DFT results

formula; symmetry; system; method; result
AgTi12B6O6N6; P-62m; (0001) surface; DFT (r2SCAN); work function 3.33 eV
Bi2HfS5; Pnma; -; hybrid DFT (HSE06); computed band gap 1.76 eV